Calculations on an O atom (neighbours Ga at 1.83 Å (which has 4 O), Zn at 1.92 Å (4 O), Zn at 1.93 Å (4 O)) in amorphous In-Ga-Zn-O (In:Ga:Zn = 1:3:6) (melt-quench model no. 8, without defects, 1 eV smearing, energy calibration from the experimental ZnO peak position) with LAK with a full core hole on r2SCAN geometries (remark: not checked against measurements; a learned potential made the glass) yield a σ$_{peak}$ (O K-edge absorption, 1st of 3 peaks) of 1.12 Mb, an absolute height of the 2nd of 3 peaks in the oxygen K-edge absorption spectrum of 0.89 Mb and an O K-edge XANES peak cross-section (peak 3 of 3) of 0.40 Mb.
With r2SCAN with a full core hole, we obtain for an O atom (neighbours Ga at 1.94 Å (which has 4 O), Zn at 2.07 Å (4 O), In at 2.08 Å (4 O), Zn at 2.18 Å (4 O)) in amorphous InGaZnO$_{4}$ with a low mass density of 4.75 g cm⁻³ (melt-quench model no. 8, without defects, 1 eV smearing, energy calibration from the experimental ZnO peak position) (remark: not checked against measurements; a learned potential made the glass) a σ$_{peak}$ (O K-edge absorption, 1st of 3 peaks) of 1.07 Mb, an absolute height of the 2nd of 3 peaks in the oxygen K-edge absorption spectrum of 0.51 Mb and an O K-edge XANES peak cross-section (peak 3 of 3) of 0.56 Mb.